r2SCAN predicts that Sr2PtAuN [P4/mmm] has a volume of 22.3 Å³ per atom.
r2SCAN gives CoNiGe [P6₃/mmc, #194] a volume of 11.6 Å³ per atom.